compound; space group; system; method; remark; result
Y₂CH₂; P3̄m1, no. 164; crystal structure from r2SCAN; r2SCAN + Boltzmann transport with a constant mean free path; not checked against measurements; "Δρ_⊥/ρ_0 (orbital, averaged over three axes, Bλ = 100 T·nm) 1.3 %; Δρ_⊥/ρ_0 (orbital, averaged over three axes, Bλ = 1000 T·nm) 97 %; orbital Δρ_∥/ρ_0 averaged over three axes at Bℓ = 100 T·nm 0.30 %; orbital Δρ_∥/ρ_0 averaged over three axes at Bℓ = 1000 T·nm 8.8 %"
a-WO₃ surface (4.1 OH nm⁻²) representing the native oxide of tungsten; -; "reaction O-H* + Hf(NMe2)4 → O-Hf(NMe2)3* + HNMe2 (Hf(NMe2)4 = tetrakis(dimethylamido)hafnium) at a full inhibitor layer of trimethoxy(propyl)silane (bound by Si(nPr)(OMe)3 + H* → SiC5H13O2* + CH4O; 2.0 per nm²), at a gas pressure of 10 Pa, in a 1.46 nm² simulation cell"; transition-state theory on optB88-vdW//r2SCAN+rVV10; "not checked against measurements; from a constrained structure, not a true saddle; its electronic state is in doubt; one patch of a glass that a learned potential made; with estimated vibrations"; "log10 of the net rate per site in s⁻¹ at 150 °C, ignoring competing reactions -10.3; log10 of the net rate per site in s⁻¹ at 250 °C, ignoring competing reactions -9.3; log10 of the net rate per site in s⁻¹ at 350 °C, ignoring competing reactions -8.7"
Os(C₅H₅)₂ in the solid state; -; molecular crystal, space group Pnma, 4 formula units per primitive cell, hypothetical packing copied from the Ru analogue; rev-vdW-DF2; -; "average osmium–carbon bond length 2.201 Å; shortest intermolecular C···H distance 2.80 Å; shortest intermolecular H···H distance 2.30 Å; shortest intermolecular C···C distance 3.50 Å; shortest intermolecular Os···C distance 4.05 Å"
corundum (aluminum(III) oxide); -; C substituting for O next to C substituting for O, charge +2, atom: C with 1 C at 1.25 Å and 3 Al at 2.01 to 2.13 Å, part of the defect; HSE06 ΔSCF on r2SCAN geometries; such values missed their lab check; C 1s BE shift referenced to the carbon-on-aluminum defect with charge +1 -7.17 eV
an isolated pair of neutral Li and Nb atoms; -; lowest electronic state found, positive if the Nb end is positive; scalar-relativistic r2SCAN; -; "μ at 0.35 Å separation 0.44 D; μ at 0.4 Å separation 0.51 D; μ at 0.45 Å separation 0.63 D; μ at 0.5 Å separation 0.76 D; μ at 0.6 Å separation 2.09 D; μ at 0.7 Å separation 2.53 D"
the reaction Pt(MeCp)(CH3)* → Pt(MeCp)* + CH3* on Si-terminated PtSi(011) (axes b < a < c); -; -; rev-vdW-DF2; this method puts whole depositions too far uphill; reaction energy with each species adsorbed separately -1.20 eV
interstitial O₂ in a-InGaZnO with In:Ga:Zn = 3:1:1; -; adjacent to a void, where the charge 0 state is a triplet O₂ molecule with no metal bound to either O, Fermi energy at the conduction band edge, relative to gaseous O₂; HSE06; "a learned potential made the glass; not checked against measurements, and a related check on crystals missed; without dispersion; one site in one model"; "charged-state formation energy (q = 0) 0.90 eV; charged-state formation energy (q = -1) 1.09 eV; charged-state formation energy (q = -2) 0.92 eV"
ZrO₂(001) thin-film capacitor (polar Pca21 phase, SrO-terminated SrVO₃(001) electrodes, short-circuited); -; 8 cation planes thick, cubic perovskite SrVO3 strained to fit the film, abrupt single-domain model, polarization counted from cubic fluorite; RPBE on r2SCAN+rVV10 geometries; "not checked against measurements; the electrode is strained by up to 6.3%; sensitive to spin"; internal electric field along the film normal (positive along the polarization) 1.4 MV/cm
decomposition of adsorbed CNH₂ to adsorbed NH₂ and adsorbed atomic carbon on Al/Ir-terminated IrAl(110); -; -; optB88-vdW//rev-vdW-DF2; not checked against measurements; reaction energy with each species adsorbed separately 0.81 eV
monoclinic zirconium(IV) oxide; -; interstitial N, charge 0, spin 1/2, about C1 symmetry, nucleus: O with 3 Zr at 2.05 to 2.13 Å, 3.68 Å from the atom with the most spin; HSE06; this charge is never the stable one; "smallest-magnitude principal value of the ¹⁷O hyperfine tensor -0.94 MHz; intermediate-magnitude principal value of the ¹⁷O hyperfine tensor -1.06 MHz; largest-magnitude principal value of the ¹⁷O hyperfine tensor -5.80 MHz; core spin-polarisation contribution to A_iso(¹⁷O) 1.14 MHz"
the gas-phase dissociative ionization e⁻ + FeCp(CO) → FeCp + CO⁺ + 2 e⁻; -; -; ωB97M-V//ωB97X-D3(BJ); "not checked against measurements; a ground state's spin is unsure"; thermodynamic threshold (T = 0 K) 15.90 eV
amorphous SiO2 on amorphous InGaZnO4 (model 2); -; mean line of the regular O atoms inside the amorphous InGaZnO4 in a stack; PBEsol ΔSCF on HSE06 geometries; one small model of the interface; O 1s binding energy relative to the valence band maximum of amorphous InGaZnO₄, calibrated to one measured peak 529.07 eV
conversion of Ta(NH)F₃* to Ta(HF)NF₂* on N-terminated ε-TaN(101̄1); -; -; harmonic transition-state theory on r2SCAN+rVV10//rev-vdW-DF2; "the same calculation in rev-vdW-DF2 missed its lab check on barriers; a lower path, on which other bonds change too, may exist; the barrier may be too low, as DFT didn't follow the whole path; a much lower path may exist"; "log10 of the forward rate coefficient in s⁻¹ at 200 °C -12.9; log10 of the forward rate coefficient in s⁻¹ at 300 °C -8.3; log10 of the forward rate coefficient in s⁻¹ at 400 °C -5.0; log10 k_b(300 °C) in s⁻¹, backward reaction 6.2"
gas-phase reaction Li(nacnac) → Li + nacnac; -; nacnac: N,N'-dimethyl-2,4-pentanediiminato; CCSD(T)//PBE0-D3(BJ); not checked against measurements; enthalpy of bond dissociation at 298 K 395.3 kJ mol⁻¹
V₂GaC MAX phase; -; -; HSE06; "not checked against measurements; this method has a lower state, which isn't used"; "Sharvin conductance per unit area through the (0001) plane 0.416 ×10¹⁵ S/m²; Sharvin conductance per unit area through the (101̄0) plane 0.690 ×10¹⁵ S/m²; Sharvin conductance per unit area through the (112̄0) plane 0.691 ×10¹⁵ S/m²; Sharvin conductance per unit area through the (101̄1) plane 0.687 ×10¹⁵ S/m²; mean ballistic G/A, averaged over all planes 0.621 ×10¹⁵ S/m²"
H interstitial near the amorphous Al₂O₃/amorphous SiO₂ interface; -; amorphous SiO₂ layer, 0.3 Å away from interface 2, bonded to 1 oxygen when the charge is +1 and to 1 aluminum when it is -1; HSE06; "one site in one model; the H stays a proton, with its electrons on the stack's own atoms"; "total spin magnetic moment (q = 0) 1 Bohr magnetons; nearest-neighbor distance of the H atom, to O, charge state 0 0.970 Å; IAO charge of the H atom, charge state 0 0.39 e; Hirshfeld spin population of the most spin-polarized atom, Si, charge state 0 0.63 Bohr magnetons"